DFT results

r²SCAN+SOC run on Zn2In2GaGe (P-1), P-1 order with 33% unlike pairs (remark: doubtful: it includes the strain energy of another functional's geometry) finished: energy relative to the P1 order = 4.390 meV/atom
r²SCAN+D3(BJ) run on Br1 C1 Cl1 Y2 (Cm), R3m ordered phase finished: energy relative to the P1 order = 1.295 meV/atom
RPA@r²SCAN run on S1 Se3 (C2), ordered, space group C2, 0% unlike pairs finished: energy relative to the P1 order = -5.230 meV/atom
r2SCAN meta-GGA run on MgGaAlS3Se (Cm) finished: energy relative to the P1 order = 17.05 meV/atom
rev-vdW-DF2 run on ordered AuN2Te0.5Se0.5 (P-1), ordered, space group P-1, 67% unlike pairs (remark: doubtful: the cell isn't fully relaxed) finished: energy relative to the P1 order = -2.856 meV/atom
vdW-DF-cx run on Ag2 S3 Se1 Sn1 Sr1 (P21) (remark: doubtful: it includes the strain energy of another functional's geometry) finished: energy relative to the P1 order = -0.962 meV/atom
r2SCAN meta-GGA run on Cd2 S1 Se3 Sn1 (Cm), ordered, space group Cm, 67% unlike pairs finished: energy relative to the P1 order = 1.902 meV/atom
r²SCAN+D3(BJ) run on Ag1 Hg1 Li1 S3 Sn1 Te1 (Cm) (remark: doubtful: it includes the strain energy of another functional's geometry) finished: energy relative to the P1 order = 43.18 meV/atom
vdW-DF3-opt2 run on SrAg2GeS3Se (P21) (remark: doubtful: it includes the strain energy of another functional's geometry) finished: energy relative to the P1 order = -0.487 meV/atom
HSE06 hybrid DFT run on Cs2 H2 S1 Se1 (P-1), ordered, space group P-1, 0% unlike pairs (remark: doubtful: it includes the strain energy of another functional's geometry) finished: energy relative to the P1 order = -2.453 meV/atom